{"formula": "amorphous InGaZnO4 (cooled at 3 K/ps)", "case": "O atom (bonded to 2 In and 1 Ga; 3.13 Å from the defect) at an O vacancy (charge 0; the missing O was bonded to 1 Ga and 3 Zn; nearest metals Ga at 1.6 Å, Zn at 1.8 Å, Zn at 1.8 Å, Zn at 3.1 Å and Ga at 3.4 Å)", "xc": "LAK on r²SCAN geometries", "remark": "such values missed their lab check; a learned potential made the glass", "C_Q(¹⁷O) [MHz]": 3.71}